Compound & Symmetry & Case & Method & Lowest optical phonon at the zone centre (negative if imaginary) [cm⁻¹] \\
\hline
δ-Pd2Al3 & - & - & EAM (force field) & 72.94 \\
W2Nb & Cmmm & on the lattice of W2Re & r2SCAN meta-GGA & 131.9 \\